DFT results

compound & symmetry & functional & remark & result \\
\hline
Br₂O₂Sr₂Zn & C2/m & MACE-MPA-0 (machine-learned potential) & without LO-TO splitting & maximum zone-center phonon frequency (no LO-TO splitting) 659 cm-1 \\
Ba₃Sr & Cmmm & MS1 & - & volume per atom 64 Å³/atom \\
CuPd₂Sc₃ & P4/mmm & DFT-PBEsol & - & c44 50.26 GPa; direction-averaged Drude plasma frequency 5.334 eV; Drude plasma frequency for light polarized in the basal plane 5.752 eV; ω_p ∥ c 4.380 eV; mean ρ_0 × λ over crystal directions 9.556 10⁻¹⁶ Ω m²; ρλ perpendicular to the c-axis 8.373 10⁻¹⁶ Ω m² \\
CoCuRhTi & F4̄3m & DFT-r2SCAN & - & formation energy per atom -0.3 eV/atom \\
CHf₃N₃Ta & Pm3̄m & OFR2 & - & D(E) averaged from about 0.2 eV below to about 0.2 eV above E_F 0.301 states/eV per atom \\
La3As2Te & Immm & SevenNet-0 (machine-learned potential) & - & lowest q = 0 optical phonon frequency ν_opt (minus sign if imaginary) 57.33 cm-1 \\
La₂NiSi & R3m & SCAN+rVV10 & - & formation energy per atom -0.5 eV/atom \\
Al₃FeMnZn & I4/mmm & AM05 & - & magnetic moment per atom 0.3 μB per atom \\